DFT results

At the DFT-PBEsol level, Cu substituting for Al at the Σ5 (310)[001] symmetric tilt grain boundary in θ-CuAl2 (1.1 solute atoms per nm²) (remark: not checked against measurements; may include another fault beside the boundary) shows a minimum E_seg with respect to an equivalent bulk CuAl2 site (negative if bound) of -0.57 eV.